Calculated properties

| compound | symmetry | theory | field gradient Vzz (Mn) [×10²¹ V/m²] | field gradient's asymmetry (Mn) | quadrupole coupling size (Mn) [MHz] | highest NQR line (Mn) [MHz] | field gradient Vzz (O) [×10²¹ V/m²] | field gradient's asymmetry (O) |
|---|---|---|---|---|---|---|---|---|
| MnAgO₃ | #204 | r2SCAN+U | -0.60 | 0.00 | 4.81 | 1.44 | -12.5 | 0.12 |